DFT results

the gas-phase dissociation S(OH)(OEt)⁺ → S(OH) + OEt⁺ (rearranged)
functional: ωB97M-V//ωB97X-D3(BJ)
remark: not checked against measurements
dissociation energy at 0 K: 0.75 eV

dried amorphous SiO2 with 1.4 × 10¹⁴ free OH/cm² and strained, exposed surface Si, reaction O-H* + SnCl4 → O-SnCl3* + HCl, 1.45 nm² cell, gas at 10 Pa
functional: transition-state theory on HSE06-D3(BJ)//r2SCAN+rVV10
remark: r2SCAN+rVV10 missed its lab check on sticking probabilities; one patch of a glass that a learned potential made; the slab has a lower form; with estimated vibrations
log10 of the rate constant of the reaction from the adsorbed state in s⁻¹ (250 °C): 2.9